An In atom (neighbours O at 2.07, 2.14, 2.32 and 2.52 Å; H at 1.69 Å; nearest metal Zn at 3.17 Å; 1.69 Å from the defect) at an O vacancy holding two H (charge 0; as two H on metals; the missing O was bonded to 2 In and 2 Zn; nearest metals In at 2.0 Å, Zn at 2.2 Å, In at 2.3 Å, Zn at 2.5 Å and Zn at 3.5 Å) in reduced-density amorphous InGaZnO4 (ρ = 5.53 g cm⁻³) was studied in LAK on r2SCAN geometries (remark: such values missed their lab check, which had only other elements; a learned potential made the glass), where its ¹¹⁵In C_Q equals -603 MHz and its asymmetry parameter of the nuclear quadrupole interaction equals 0.50.